Calculated properties

[DFT-r2SCAN] BaMgAu₂ (101̄0) surface in R3̄m, #166, 8.1 Å thin film: surface energy per unit area = 0.79 J/m2
[DFT (LDA)] La₃Al₃Si (010) surface in Imm2, #44, 8.8 Å thin film (remark: doubtful: it includes the strain energy of another functional's geometry): surface energy per unit area = 1.24 J/m2
[DFT-r2SCAN] Sr₃MnN₃ (0001) surface in P6₃/m, #176, 7.8 Å thin film (remark: doubtful): surface energy per unit area = 0.70 J/m2
[r²SCAN+rVV10] Mn₂Fe (001) surface in C2/c, #15, 3.9 Å thin film (remark: doubtful: it includes the strain energy of another functional's geometry): surface energy per unit area = 3.16 J/m2
[DFT-HSE06] Rb2AgCl7 in C2/m, (010) surface, 10.3 Å film: surface energy per unit area = 0.10 J/m2
[DFT-HSE06] Mg3Ge2 in P43212, (100) surface, 10.6 Å film (remark: doubtful: it includes the strain energy of another functional's geometry): surface energy per unit area = 0.62 J/m2
[r²SCAN+D3(BJ)] MgZnSe2 in Pmn21, (100) surface, 6.1 Å film (remark: doubtful: it includes the strain energy of another functional's geometry): surface energy per unit area = 0.62 J/m2
[N12] AgCuAl2Te4 in I-42m, (100) surface, 9.1 Å film (remark: doubtful: it includes the strain energy of another functional's geometry): surface energy per unit area = 0.67 J/m2
[DFT-r2SCAN] Zr2CoNi in P21/m, (010) surface, 8.0 Å film: surface energy per unit area = 2.07 J/m2
[Stillinger-Weber (force field)] ordered Hg₀.₅Zn₀.₅S₀.₅Se₀.₅ (110) surface in P222₁, #17, 16.3 Å thin film: surface energy per unit area = 0.78 J/m2
[DFT-r2SCAN] Ta₂NbSi₂ (100) surface in P4/mbm, #127, 10.0 Å thin film: surface energy per unit area = 2.59 J/m2
[HSE12s+SOC] LaTlSeTe (112̄0) surface in R3m, #160, 8.9 Å thin film (remark: doubtful: it includes the strain energy of another functional's geometry): surface energy per unit area = 0.47 J/m2
[WC] LiBa₂AgP₂ (112̄0) surface in P6̄m2, #187, 6.7 Å thin film (remark: doubtful: it includes the strain energy of another functional's geometry): surface energy per unit area = 0.82 J/m2
[PET-MAD-S 1.6 (machine-learned potential)] AgCu₂ (112̄0) surface in P3̄m1, #164, 4.0 Å thin film: surface energy per unit area = 1.45 J/m2
[PET-MAD-S 1.6 (machine-learned potential)] Zr₂TiVC₄ (112̄0) surface in R3m, #160, 4.7 Å thin film: surface energy per unit area = 3.47 J/m2
[optB88-vdW] Hf₂ZrRhAu₂Al₃ (010) surface in Amm2, #38, 11.6 Å thin film (remark: doubtful: it includes the strain energy of another functional's geometry): surface energy per unit area = 2.05 J/m2
[DFT-PBEsol] ordered In₀.₂Ga₀.₈P₀.₂As₀.₈ (010) surface in Imm2, #44, 4.0 Å thin film: surface energy per unit area = 0.55 J/m2
[PET-OMat-S (machine-learned potential)] FeCoSb4 in P2/m, (110) surface, 8.4 Å film: surface energy per unit area = 0.74 J/m2
[r²SCAN+D3(BJ)-ATM] YWC2 in Pnma, (110) surface, 7.2 Å film: surface energy per unit area = 2.67 J/m2
[DFT-r2SCAN] Hf₃TiIn (010) surface in Cmcm, #63, 11.3 Å thin film: surface energy per unit area = 1.44 J/m2
[DFT-PBEsol] KScO₂ (112̄0) surface in P6₃/mmc, #194, 4.8 Å thin film: surface energy per unit area = 1.17 J/m2
[DFT-HSE06] FeCo₃Ga₂ (101) surface in P4/mmm, #123, 5.4 Å thin film (remark: doubtful: it includes the strain energy of another functional's geometry): surface energy per unit area = 1.91 J/m2
[HSE12s] Hf3Ti2In3 in P63/mcm, (11-20) surface, 8.2 Å film (remark: doubtful: it includes the strain energy of another functional's geometry): surface energy per unit area = 1.89 J/m2
[PET-OMAD-S+D3(BJ) (machine-learned potential)] MgZn3Te4 in P3m1, (11-20) surface, 10.8 Å film: surface energy per unit area = 0.52 J/m2
[DFT-r2SCAN] Ba₂Rh₂Zn (112̄0) surface in R3̄m, #166, 6.7 Å thin film: surface energy per unit area = 0.65 J/m2
[DFT-r2SCAN] Ti₃MoIr (001) surface in Cmcm, #63, 8.8 Å thin film: surface energy per unit area = 2.34 J/m2
[PET-OMat-S (machine-learned potential)] Cr₂Mn₃Al (110) surface in P4/mmm, #123, 7.9 Å thin film: surface energy per unit area = 2.48 J/m2
[DFT-r2SCAN] Ti6GaC in R-3, (11-20) surface, 11.6 Å film: surface energy per unit area = 2.16 J/m2
[r²SCAN+SOC] Cu₃Sn (111) surface in Pm3̄m, #221, 8.8 Å thin film: surface energy per unit area = 0.83 J/m2
[PET-OMat-S (machine-learned potential)] LaRuIn₄ (001) surface in Pmma, #51, 22.2 Å thin film: surface energy per unit area = 0.74 J/m2
[optB86b-vdW] Ta₄Ir (100) surface in I4/m, #87, 10.7 Å thin film (remark: doubtful: it includes the strain energy of another functional's geometry): surface energy per unit area = 3.05 J/m2
[DFT-r2SCAN] MnRh₅In₄ (101) surface in P4/mmm, #123, 9.3 Å thin film: surface energy per unit area = 2.02 J/m2